Compound  Space group  Method  Isotropic modulus of rigidity [GPa]  Polycrystalline elastic modulus E [GPa]  Isotropic Poisson's ratio  Elastic stiffness c11 [GPa]  Elastic stiffness c12 [GPa]  Elastic stiffness c13 [GPa]
marcasite-type FeSe2  Pnnm  B3LYP  84.8  193  0.140  218  25.4  46.0